First-principles data

Calculations on SnCd2Cu4SiS2Se6 (Cm, monoclinic) (+3% uniaxial deformation along [001], cell otherwise fixed) with SevenNet-l3i5 (machine-learned potential) yield an energy relative to the unstrained cell of 5.509 meV/atom and a uniaxial stress, positive in tension of 2.472 GPa.

With PBEsol, we obtain for Zr6Ag7F31 (R-3, rhombohedral) (+1% uniaxial deformation along [11-20], cell otherwise fixed) an energy relative to the unstrained cell of 0.505 meV/atom and a uniaxial stress, positive in tension of 1.294 GPa.

With PBEsol, we obtain for Zn5Cu4 (I4/mmm, tetragonal) ((001) biaxial strain, ε∥ = +2%, ε⊥ = 0) (remark: doubtful) an energy relative to the unstrained cell of 7.218 meV/atom.

With PET-OMAD-S (machine-learned potential), we obtain for PdSc2Si2 (C2/m, monoclinic) (+1.2% strain applied along the [001] axis) an energy relative to the unstrained cell of 1.123 meV/atom and a uniaxial stress, positive in tension of 1.737 GPa.

Calculations on Fe2CrCSn (P4/mmm, tetragonal) (under biaxial strain of -2% in the (001) plane) with MACE-MPA-0 (machine-learned potential) yield an energy relative to the unstrained cell of 13.07 meV/atom and a mean in-plane stress, positive in tension of -9.340 GPa.

With r2SCAN, we obtain for In4GaAs2Sb3 (I-4m2, tetragonal) (+2% strain applied along the [100] axis) an energy relative to the unstrained cell of 2.460 meV/atom and a uniaxial stress, positive in tension of 1.299 GPa.

Calculations on Al4Nb2Lu (I4/mmm, tetragonal) (under biaxial strain of +3% in the (001) plane) with PET-MAD-S 1.6 (machine-learned potential) yield an energy relative to the unstrained cell of 21.21 meV/atom and a mean in-plane stress, positive in tension of 5.984 GPa.

With PBEsol, we obtain for delafossite CuInO2 (R-3m) (-1% uniaxial strain along [1-100]) an energy relative to the unstrained cell of 0.714 meV/atom and a uniaxial stress, positive in tension of -1.294 GPa.

Calculations on niobium digermanide (I4/mmm, tetragonal) ((001) biaxial strain, ε∥ = +1.5%, ε⊥ = 0) with MACE-MPA-0 (machine-learned potential) yield an energy relative to the unstrained cell of 7.845 meV/atom and a mean in-plane stress, positive in tension of 5.003 GPa.

Calculations on Zr2NiS4 (Cm) (-4.5% uniaxial strain along [010]) with SevenNet-0 (machine-learned potential) yield an energy relative to the unstrained cell of 10.97 meV/atom and a uniaxial stress, positive in tension of -3.957 GPa.

With SevenNet-0 (machine-learned potential), we obtain for beta1-AlCu3 (Fm-3m, cubic) ((110) biaxial strain, ε∥ = +1.5%, ε⊥ = 0) an energy relative to the unstrained cell of 4.601 meV/atom and a mean in-plane stress, positive in tension of 3.847 GPa.

Calculations on M-niobium pentoxide (+1% strain applied along the [110] axis) with r²SCAN+SOC yield an energy relative to the unstrained cell of 1.220 meV/atom and a uniaxial stress, positive in tension of 2.674 GPa.

Calculations on InCoTiHf (P4mm, tetragonal) (-1% strain applied along the [110] axis) with SevenNet-l3i5 (machine-learned potential) yield an energy relative to the unstrained cell of 0.431 meV/atom and a uniaxial stress, positive in tension of -0.792 GPa.

Calculations on ScGe2SbTe5 (P3m1, trigonal) (under biaxial strain of +1% in the (0001) plane) with rev-vdW-DF2 yield an energy relative to the unstrained cell of 1.388 meV/atom and a mean in-plane stress, positive in tension of 0.780 GPa.

With SevenNet-0 (machine-learned potential), we obtain for Al2SSe2 (I4_1md, tetragonal) (-1.2% strain applied along the [110] axis) an energy relative to the unstrained cell of 0.143 meV/atom and a uniaxial stress, positive in tension of -0.135 GPa.

With MACE-MPA-0 (machine-learned potential), we obtain for VCr2CdO6 (R3, rhombohedral) (+3% uniaxial deformation along [11-20], cell otherwise fixed) an energy relative to the unstrained cell of 8.669 meV/atom and a uniaxial stress, positive in tension of 8.142 GPa.

With WC, we obtain for antiperovskite SnCa3O (Pm-3m, cubic) (-0.75% strain applied along the [111] axis) an energy relative to the unstrained cell of 0.500 meV/atom and a uniaxial stress, positive in tension of -0.992 GPa.

Calculations on GaAlFe2K2H12 (C2, monoclinic) (under biaxial strain of +1.5% in the (001) plane) with PBEsol yield an energy relative to the unstrained cell of 0.857 meV/atom and a mean in-plane stress, positive in tension of 1.128 GPa.

Calculations on AlGa2In5N8 (P3m1, trigonal) (strained +3.38% in shear between [1-100] and [11-20]) with PET-OMAD-S+D3(BJ) (machine-learned potential) yield an energy relative to the unstrained cell of 2.964 meV/atom and a shear stress of 2.050 GPa.

With PET-OMat-S (machine-learned potential), we obtain for V5Ge3 (P6_3/mcm, hexagonal) (+2% strain applied along the [1-100] axis) (remark: doubtful: this method may have relaxed the cell to another structure than the given one) an energy relative to the unstrained cell of -2.061 meV/atom and a uniaxial stress, positive in tension of 0.785 GPa.

Calculations on GaZnLiRh (Pm, monoclinic) (+0.75% strain applied along the [001] axis) with MACE-MPA-0 (machine-learned potential) yield an energy relative to the unstrained cell of 0.306 meV/atom and a uniaxial stress, positive in tension of 0.918 GPa.

Calculations on BaCaNH (P63mc) (+2.4% uniaxial strain along [0001], other dimensions held) with r2SCAN yield an energy relative to the unstrained cell of 2.182 meV/atom and a uniaxial stress, positive in tension of 1.781 GPa.

Calculations on SnHgCu2S4 (I-42m, tetragonal) (under biaxial strain of -3% in the (001) plane) with PBEsol+D3(BJ) yield an energy relative to the unstrained cell of 8.080 meV/atom and a mean in-plane stress, positive in tension of -2.142 GPa.

With CHGNet 0.3.0 (machine-learned potential), we obtain for cobalt digermanide (Cmce, orthorhombic) (+1% strain applied along the [100] axis) an energy relative to the unstrained cell of 0.343 meV/atom and a uniaxial stress, positive in tension of 0.558 GPa.